{"compound": "Cu₃Bi", "space_group": "Fm-3m", "method": "DFT-PBE", "remark": "doubtful: the cell is unstable against strain in DFT", "elastic stiffness c11 [GPa]": 72.36, "elastic stiffness c12 [GPa]": 94.00, "elastic stiffness c44 [GPa]": -44.50}